First-principles data

When the reaction O-[C3H9Si]* + Hf(NMe2)4 → O-Hf(NMe2)3* + [C3H9Si]NMe2 (Hf(NMe2)4 = tetrakis(dimethylamido)hafnium) at a full inhibitor layer of (dimethylamino)trimethylsilane (bound by SiMe3(NMe2) + H* → SiC3H9* + C2H7N; 3.9 per nm²) on amorphous Ta2O5 with 4.7 OH/nm² (1.27 nm² cell) is calculated with HSE06-D3(BJ)//r²SCAN+rVV10 (remark: not checked against measurements; from a constrained structure, not a true saddle; one patch of a glass that a learned potential made; the slab has a lower form), the apparent activation energy relative to the separated reactants is 2.54 eV and the activation barrier from the adsorbed state is 3.30 eV.

We ran PBEsol ΔSCF on r²SCAN geometries on As on C's site in C [Fd-3m] (charge +1, atom: C with 4 C at 1.52 to 1.56 Å, 2.6 Å from the defect) (remark: such values missed their lab check) and found that its C 1s binding energy shift with respect to the pristine bulk is 0.99 eV.

We ran HSE06 on r²SCAN geometries on a Ga atom (bonded to 4 O at 1.82 to 1.87 Å) in gallium zinc oxide (amorphous, 2 Ga per 1 Zn) (defect-free, quenched sample 2) (remark: such values missed their lab check; a learned potential made the glass) and found that its ⁷¹Ga quadrupolar coupling constant C_Q is -17.3 MHz.

When an In atom (neighbours O at 2.14, 2.18, 2.18, 2.20 and 2.20 Å; nearest metal In at 3.26 Å; 4.83 Å from the defect) at an O vacancy (charge +1; the missing O was bonded to 2 In, 1 Ga and 1 Zn; nearest metals Ga at 2.1 Å, In at 2.2 Å, In at 2.5 Å, Zn at 2.5 Å and In at 3.5 Å) in non-crystalline In–Ga–Zn oxide with [In]:[Ga]:[Zn] = 5:1:3 is calculated with LAK on r²SCAN geometries (remark: not checked against measurements; a learned potential made the glass; the structure isn't a minimum in HSE06; it may ionize in a larger cell; the isotropic part lacks core polarization; this form is never the stable one in HSE06), the isotropic hyperfine parameter a for In-115 is 110 MHz, the ¹¹⁵In hyperfine coupling tensor principal component (smallest in magnitude) is 108 MHz, the second-strongest principal hyperfine coupling to the indium-115 nucleus is 109 MHz and the strongest principal hyperfine coupling to the indium-115 nucleus is 114 MHz.

We ran harmonic transition-state theory on RPBE//rev-vdW-DF2 on the reaction TiF4* + H* → TiF3* + HF* on Si-terminated C49-TiSi2(021) (axes a < c < b) (remark: only an estimate, as no saddle converged) and found that its log10 of the forward reaction rate per site in s⁻¹ at unit coverages and 200 °C is -7.4, its log10 of the forward reaction rate per site in s⁻¹ at unit coverages and 300 °C is -3.8 and its log10 of the forward reaction rate per site in s⁻¹ at unit coverages and 400 °C is -1.3.

We ran DD-RSH-CAM on Ni on Al's site in GaAl7N8 [Cm] (an ordered alloy, on the 2a site with 4 N neighbours at a mean 1.90 Å) and found that its Ni–N nearest-neighbour bond length for charge +1 is 1.88 Å, its Δr(Ni) from the lattice site, q = +1 is 0.09 Å, its Ni–N nearest-neighbour bond length for charge 0 is 1.92 Å, its Δr(Ni) from the lattice site, q = 0 is 0.00 Å, its Ni–N nearest-neighbour bond length for charge -1 is 2.03 Å and its Δr(Ni) from the lattice site, q = -1 is 0.03 Å.

We ran harmonic transition-state theory on optB88-vdW//rev-vdW-DF2 on the decomposition of surface-bound CH3NHCH2 to surface-bound CH3NHCH and hydrogen adatom on Mo(110) (remark: the same calculation in rev-vdW-DF2 missed its lab check on barriers) and found that its log10 of the forward rate constant in s⁻¹ at 200 °C is 8.0, its log10 of the forward rate constant in s⁻¹ at 300 °C is 8.9, its log10 of the forward rate constant in s⁻¹ at 400 °C is 9.5 and its base-10 logarithm of the per-site reverse rate constant in s⁻¹ at 300 °C and unit coverages is 5.1.

We ran r²SCAN+rVV10 on monoclinic P21/c HfO2 with 6.25% anion-site N doping and 3.12% of O sites vacant for charge compensation (stress-free, Hf32O58N4 cell) and found that its density ρ is 10.079 g/cm^3 and its effective polar phonon frequency is 350 1/cm.

We ran DFT (r2SCAN) on phosphorus at an interstitial site in Al1 As1 (remark: the spin is unsure; a lower state may be missing) and found that its number of unpaired electrons (q = 0) is 1 and its number of unpaired electrons (q = -1) is 0.0.

When gaseous AcOH⁺ (doublet, cation of: acetic acid) is calculated with ωB97X-D3(BJ), the integrated spin density on the OH fragment (Hirshfeld partitioning) is 0.04 and the spin population (Hirshfeld) on the O atom with no O–H bond is 0.82.

We ran optB86b-vdW on r²SCAN geometries on vacancy-mediated ruthenium diffusion in C1 Zr1 [Fm-3m, No. 225] (on Zr's site, paired with a vacancy of Zr) (remark: not checked against measurements; a lower resting form isn't counted) and found that its solute–vacancy binding enthalpy at 0 K (positive when the pair is bound) is 1.20 eV.

When a pair of neutral Ru and Ba atoms in vacuum (lowest electronic state found, spin-unrestricted) is calculated with scalar-relativistic r²SCAN, the number of unpaired electrons (nα − nβ) at r = 1 Å is 0.00, the number of unpaired electrons (nα − nβ) at r = 1.1 Å is 0.00, the number of unpaired electrons (nα − nβ) at r = 1.2 Å is 0.00, the number of unpaired electrons (nα − nβ) at r = 1.3 Å is 0.00, the number of unpaired electrons (nα − nβ) at r = 1.4 Å is 0.00 and the number of unpaired electrons (nα − nβ) at r = 1.5 Å is 0.00.